First-principles data

* molybdenum [Im3̄m], pair of substitutional Cu and S atoms on the Mo sublattice, cell with 108 lattice sites, actual separation 4.59 Å, nominal site separation 4.46 Å, 2 mutual host neighbours: r²SCAN (remark: this method missed its lab check on indium's pairs in Cu and Ag; may not be converged with the k-mesh) binding energy E_b (positive values indicate an attractive interaction) 0.009 eV
* one Nb atom on free-standing monolayer 1H-MoSe2 with two neighbouring empty Se columns: rev-vdW-DF2 on r2SCAN+rVV10 geometries (remark: the same calculation in r2SCAN+rVV10 missed its lab check; at its deepest site the atom has taken the place of one Mo, which it pushed off) E_sheet + E_free atom − E_sheet+atom at the most stable site 6.98 eV, lowest-energy-site energy with respect to an adatom on the pristine monolayer -4.52 eV
* nickel monosilicide [Pnma], Pt-O complex (substitutional Pt and off-center substitutional O on two Ni sites), MnP-type, 96-site supercell, r = 3.40 Å (lattice-site spacing 4.18 Å), sharing 1 host neighbour(s), O beside 3 Si atoms: RPBE on rescaled r2SCAN geometries (remark: not checked against measurements; may include binding to the vacancy beside O; the interaction reaches far, so further shells and periodic images may matter) binding energy E_b (positive values indicate an attractive interaction) 0.099 eV
* Al [Fm-3m], Mn-F pair (Mn on Al's site and F off-centre on a vacant Al site), 108-site supercell, 3.32 Å apart, on lattice sites 2.82 Å apart, sharing 1 host neighbour, F beside 3 Al: RPBE on rescaled r2SCAN geometries (remark: the same calculation in r2SCAN missed its lab check on indium's pairs in Cu and Ag; may include binding to the vacancy beside F; may not be converged with the k-mesh) binding energy E_b (positive values indicate an attractive interaction) -0.125 eV
* single Hf atom on freestanding GaSe monolayer with one Se vacancy in the top Se layer: RPBE on r2SCAN+rVV10 geometries (remark: the same calculation in r2SCAN+rVV10 missed its lab check; a lower state that displaces an atom of the sheet isn't counted) E_sheet + E_free atom − E_sheet+atom at the most stable site 3.93 eV, lowest-energy-site energy with respect to an adatom on the pristine monolayer -3.46 eV
* ruthenium [P6₃/mmc], Mo-F complex (substitutional Mo and off-center substitutional F on two Ru sites), 96-atom host supercell: PBEsol on rescaled r2SCAN geometries (remark: the same calculation in r2SCAN missed its lab check on indium's pairs in Cu and Ag; may include binding to the vacancy beside F; the interaction reaches far, so further shells and periodic images may matter) binding energy E_b in the most energetically favorable arrangement identified (positive values indicate attraction) 0.447 eV
* Cu [Fm-3m], Mn-S pair (Mn on Cu's site and S on Cu's site), 108-site supercell, 4.43 Å apart, on lattice sites 4.37 Å apart, sharing 2 host neighbours: r²SCAN (remark: this method missed its lab check on indium's pairs in Cu and Ag) binding energy E_b (positive values indicate an attractive interaction) 0.007 eV
* one Ca atom on a substrate-free 1T-HfSe₂ single layer with an isolated Se vacancy in the upper atomic plane of Se: HSE06+rVV10 on r2SCAN+rVV10 geometries (remark: the same calculation in r2SCAN+rVV10 missed its lab check; a site away from the opening is lower) E_sheet + E_free atom − E_sheet+atom at the most stable site 3.07 eV, lowest-energy-site energy with respect to an adatom on the pristine monolayer 0.02 eV